Simulation summary

| Crystal | System | Functional | Remark | Result |
|---|---|---|---|---|
| dried amorphous SiO2, with strained, exposed Si and 1.4 free OH per nm² | C atom (in CO2; bonded to 2 O, and to O of the surface) of reacted CO2 (inserted into a surface Si-O bond), coverage 0.69 per nm² | r2SCAN on r2SCAN+rVV10 geometries | one small patch, and a learned potential made the glass; the surface is metastable, as it has a lower form; other products may be lower | Bader effective charge of carbon in the ground state 2.30 e |
| pristine Ru(0001) | C atom (bonded to 3 H and C) of intact adsorbed MeCHO, coverage 0.99 × 10¹⁴ cm⁻² | r2SCAN on r2SCAN+rVV10 geometries | at best metastable, as a reacted form is lower | Bader effective charge of carbon in the ground state -0.02 e; Q_Bader of C (final state, incl. core-hole charge) -1.13 e; adsorbate's uptake of Bader electrons in response to core ionisation (overstates the charge transfer) 0.54 |
| bare (0001) surface of α-Al₂O₃ | C atom (bonded to H and 2 C) of intact adsorbed acetylacetone (enol), coverage 0.73 × 10¹⁴ cm⁻² | r2SCAN on r2SCAN+rVV10 geometries | at best metastable, as a reacted form is lower; less sure, as electrons probably drifted into a level that the hole pulls down | Q_Bader of C (final state, incl. core-hole charge) -1.24 e; adsorbate's uptake of Bader electrons in response to core ionisation (overstates the charge transfer) 0.21 |